PBEsol ΔSCF on r²SCAN+rVV10 geometries predicts that a C atom (bonded to 3 H and N; one of 3 alike) of intact adsorbed NMe3 on bare cubic TaN(100), distorted (coverage 0.65 per nm²) (remark: its lab check passed, but had no case like this; the thin slab distorts; the surface is metastable, as it has a lower form; the slab is probably too thin, so it may be 0.4 eV off; the hole is probably overscreened in this small cell) has a core-level C 1s binding energy (from the Fermi level, calibrated to one measured line) of 286.62 eV.
RPBE ΔSCF on r²SCAN+rVV10 geometries gives a C atom (bonded to 2 F, and to 2 Ru of the surface) of intact adsorbed CF2 on Ru(0001), with a quarter layer of O in hcp hollows (2×2) (coverage 0.99 per nm²) (remark: its lab check passed, but had no case like this; at best metastable, as a reacted form is lower) a core-level C 1s binding energy (from the Fermi level, calibrated to one measured line) of 286.72 eV.
r²SCAN ΔSCF on r²SCAN+rVV10 geometries predicts that a C atom (bonded to 3 H and N; 5.7 Å above the adsorbate-free surface's top heavy atom; one of 5 alike) of intact adsorbed HfCp(NMe2)3 on F-terminated m-HfO2(-111) (18.3 F nm⁻²) (coverage 0.76 per nm²) (remark: its lab check passed, but had no case like this; the surface is metastable, as it has a lower form; a bond of the surface opens) has a core-level C 1s binding energy (from the vacuum level of the adsorbate-free surface, calibrated to one measured line) of 292.30 eV.
HSE06 ΔSCF on r²SCAN+rVV10 geometries gives a C atom (bonded to 3 H and N; C-N 1.50 Å) of intact adsorbed HNMe2 on AlN(0001), with three F for every four top Al atoms (coverage 1.00 per nm²) (remark: its lab check passed, but had no case like this; the slab has an unscreened polarization field; the slab's own field lowers the top's lines by roughly 0.55 eV against the substrate's; a bond of the surface opens) a core-level C 1s binding energy (from the vacuum level of the adsorbate-free surface, calibrated to one measured line) of 291.09 eV.
r²SCAN ΔSCF on r²SCAN+rVV10 geometries predicts that a C atom (in C9H24N3Zr; bonded to 3 H and C; one of 3 alike) of the adsorbed product of the step O-H* + Zr(NEtMe)4 → O-Zr(NEtMe)3* + HNEtMe on hydroxylated hexagonal La2O3(0001) with a surface OH concentration of 10.0 × 10¹⁴ cm⁻² (coverage 0.83 per nm²) (remark: its lab check passed, but had no case like this; one of several forms of this termination; the surface is metastable, as it has a lower form; the product may have lower forms; a little less sure, as it converged slowly) has a core-level C 1s binding energy (from the vacuum level of the adsorbate-free surface, calibrated to one measured line) of 288.84 eV.
r²SCAN ΔSCF on r²SCAN+rVV10 geometries gives a C atom (bonded to 3 F and C; one of 2 alike) of intact adsorbed hexafluoroacetylacetone (enol) on hydroxylated wurtzite ZnO(0001), with 5.6 bridging OH per nm² (coverage 0.92 per nm²) (remark: its lab check passed, but had no case like this; the slab has an unscreened polarization field; the slab's own field lowers the top's lines by roughly 0.2 eV against the substrate's; a bond of the surface opens) a core-level C 1s binding energy (from the vacuum level of the adsorbate-free surface, calibrated to one measured line) of 295.17 eV.
r²SCAN ΔSCF on r²SCAN+rVV10 geometries gives a C atom (in C6H18N3Zr; bonded to 3 H and N; one of 6 alike) of the adsorbed product of the step O-H* + Zr(NMe2)4 → O-Zr(NMe2)3* + HNMe2 on amorphous Ta2O5 with 4.7 OH per nm² (coverage 0.79 per nm²) (remark: its lab check passed, but had no case like this; one small patch, and a learned potential made the glass; the surface is metastable, as it has a lower form; the product may have lower forms) a core-level C 1s binding energy (from the vacuum level of the adsorbate-free surface, calibrated to one measured line) of 290.17 eV.
r²SCAN ΔSCF on r²SCAN+rVV10 geometries gives a C atom (in C2H6Al; bonded to 3 H and Al, and to Al of the surface) of reacted AlMe3 (split into C2H6Al (on Al and O) and CH3 (on Al)) on hydroxylated (1-102)-oriented α-Al2O3 slab with 4.1 singly coordinated and 4.1 bridging OH groups per nm² (coverage 0.82 per nm²) (remark: its lab check passed, but had no case like this; other products may be lower) a core-level C 1s binding energy (from the vacuum level of the adsorbate-free surface, calibrated to one measured line) of 288.79 eV.
RPBE ΔSCF on r²SCAN+rVV10 geometries predicts that a C atom (in C2H5Al; bonded to 2 H and Al, and to 3 Ta of the surface) of reacted AlMe3 (split into C2H5Al (on Ta), H (on Ta) and CH3 (on Ta)) on bare Ta(110) surface (coverage 0.81 per nm²) (remark: its lab check passed, but had no case like this; other products may be lower) has a core-level C 1s binding energy (from the Fermi level, calibrated to one measured line) of 283.51 eV.
PBEsol ΔSCF on r²SCAN+rVV10 geometries predicts that a C atom (bonded to H and 2 C) of intact adsorbed acetylacetone (enol) on p(2×2) asymmetric-dimer phase of clean Si0.5Ge0.5(100) (coverage 0.82 per nm²) (remark: one random arrangement of the alloy) has a core-level C 1s binding energy (from the vacuum level of the adsorbate-free surface, calibrated to one measured line) of 289.00 eV.
HSE06 ΔSCF on r²SCAN+rVV10 geometries gives a surface C atom (bonded to 3 H, and to Br of the adsorbate; 0.4 Å above the adsorbate-free surface's top heavy atom) beside reacted HBr (split into CH3Br (with CH3 from the slab, with no bond to the surface) and H (on O)) on α-cristobalite SiO2(101) surface with 4.9 OCH3 groups per nm² (coverage 0.61 per nm²) (remark: its lab check passed, but had no case like this; other products may be lower) a core-level C 1s binding energy (from the vacuum level of the adsorbate-free surface, calibrated to one measured line) of 290.90 eV.
r²SCAN ΔSCF on r²SCAN+rVV10 geometries gives a C atom (bonded to H, O and C, and to O of the surface) of intact adsorbed MeCHO on hydroxylated (-111) face of monoclinic-phase ZrO2 bearing 4.5 bridging OH groups per square nanometer (coverage 0.75 per nm²) (remark: its lab check passed, but had no case like this; a bond of the surface opens) a core-level C 1s binding energy (from the vacuum level of the adsorbate-free surface, calibrated to one measured line) of 292.50 eV.